Computed values

Within DFT-PBE, a neutral nitrogen monovacancy (VN) (site 2 of 3) in TiMo3CN3 [P3m1] (32-atom supercell) is found to have a density of states within about 0.4 eV of the Fermi level of 0.387 states/eV per atom.
An iron substitutional on nickel (FeNi) in BaNiS2 [P4/nmm] (dopant: Fe, 25%) was studied in DFT-PBEsol (remark: doubtful), where its density of states within about 0.4 eV of the Fermi level equals 0.523 states/eV per atom, its spin polarisation near the Fermi level equals -3.34 %, its net spin moment of the cell equals 1.585 μB and its largest spin moment on one atom equals 2.282 μB.